First-principles data

Mn2GeIn in P4/mmm, #123 / GGA-PBEsol / MCA energy density (+ easy axis, − easy plane): 0.561 MJ/m³ / orbital magnetic moment μ_L of the most magnetic species: 0.024 μ_B / Poisson's ratio (Hill): 0.293 / longitudinal sound speed in the polycrystalline material: 5.009 km s⁻¹ / transverse wave speed c_T in a polycrystalline solid: 2.708 km s⁻¹ / θ_D from elastic constants: 372.0 K
FeCoAl in I4mm, #107 / GGA-PBEsol / MCA energy density (+ easy axis, − easy plane): 1.375 MJ/m³ / orbital magnetic moment μ_L of the most magnetic species: 0.045 μ_B / Poisson's ratio (Hill): 0.281 / longitudinal sound speed in the polycrystalline material: 6.383 km s⁻¹ / transverse wave speed c_T in a polycrystalline solid: 3.525 km s⁻¹ / θ_D from elastic constants: 519.7 K
MnCdZn2 in I4/mmm, #139 / LDA / MCA energy density (+ easy axis, − easy plane): -0.190 MJ/m³ / orbital magnetic moment μ_L of the most magnetic species: 0.029 μ_B / Poisson's ratio (Hill): 0.338 / longitudinal sound speed in the polycrystalline material: 4.317 km s⁻¹ / transverse wave speed c_T in a polycrystalline solid: 2.137 km s⁻¹ / θ_D from elastic constants: 293.8 K
ScMnPd2 in P4/mmm / GGA-PBEsol / MCA energy density (+ easy axis, − easy plane): -0.513 MJ/m³ / orbital magnetic moment μ_L of the most magnetic species: 0.018 μ_B / Poisson's ratio (Hill): 0.313 / longitudinal sound speed in the polycrystalline material: 5.160 km s⁻¹ / transverse wave speed c_T in a polycrystalline solid: 2.694 km s⁻¹ / θ_D from elastic constants: 360.8 K
CoNiAl in I4mm, #107 / GGA-PBEsol / MCA energy density (+ easy axis, − easy plane): -1.112 MJ/m³ / orbital magnetic moment μ_L of the most magnetic species: 0.028 μ_B / Poisson's ratio (Hill): 0.343 / longitudinal sound speed in the polycrystalline material: 6.162 km s⁻¹ / transverse wave speed c_T in a polycrystalline solid: 3.010 km s⁻¹ / θ_D from elastic constants: 450.6 K
FeCo2Sn in P4/mmm / GGA-PBEsol / MCA energy density (+ easy axis, − easy plane): -0.913 MJ/m³ / orbital magnetic moment μ_L of the most magnetic species: 0.076 μ_B / Poisson's ratio (Hill): 0.333 / longitudinal sound speed in the polycrystalline material: 5.250 km s⁻¹ / transverse wave speed c_T in a polycrystalline solid: 2.627 km s⁻¹ / θ_D from elastic constants: 374.2 K
FeCoGa in I4mm, #107 / GGA-PBEsol / MCA energy density (+ easy axis, − easy plane): 1.731 MJ/m³ / orbital magnetic moment μ_L of the most magnetic species: 0.055 μ_B / Poisson's ratio (Hill): 0.339 / longitudinal sound speed in the polycrystalline material: 5.317 km s⁻¹ / transverse wave speed c_T in a polycrystalline solid: 2.624 km s⁻¹ / θ_D from elastic constants: 388.1 K
TiFe2Cd in P4/mmm / rVV10 (remark: doubtful) / MCA energy density (+ easy axis, − easy plane): 1.157 MJ/m³ / orbital magnetic moment μ_L of the most magnetic species: 0.075 μ_B / Poisson's ratio (Hill): 0.305 / longitudinal sound speed in the polycrystalline material: 5.295 km s⁻¹ / transverse wave speed c_T in a polycrystalline solid: 2.804 km s⁻¹ / θ_D from elastic constants: 383.8 K
CoAg in P4/nmm, #129 / LDA / MCA energy density (+ easy axis, − easy plane): -1.316 MJ/m³ / orbital magnetic moment μ_L of the most magnetic species: 0.066 μ_B / Poisson's ratio (Hill): 0.342 / longitudinal sound speed in the polycrystalline material: 4.883 km s⁻¹ / transverse wave speed c_T in a polycrystalline solid: 2.393 km s⁻¹ / θ_D from elastic constants: 339.3 K
TaMn2Ga in P4/mmm, #123 / GGA-PBEsol (remark: doubtful) / MCA energy density (+ easy axis, − easy plane): 3.890 MJ/m³
Co4AgFe in Pmm2, #25 / LDA / MCA energy density (+ easy axis, − easy plane): 0.474 MJ/m³ / orbital magnetic moment μ_L of the most magnetic species: 0.071 μ_B / Poisson's ratio (Hill): 0.323 / longitudinal sound speed in the polycrystalline material: 5.795 km s⁻¹ / transverse wave speed c_T in a polycrystalline solid: 2.961 km s⁻¹ / θ_D from elastic constants: 440.7 K
CaFe2B2 in I4/mmm, #139 / LDA / MCA energy density (+ easy axis, − easy plane): -0.005 MJ/m³ / orbital magnetic moment μ_L of the most magnetic species: 0.017 μ_B / Poisson's ratio (Hill): 0.223 / longitudinal sound speed in the polycrystalline material: 6.010 km s⁻¹ / transverse wave speed c_T in a polycrystalline solid: 3.587 km s⁻¹ / θ_D from elastic constants: 513.9 K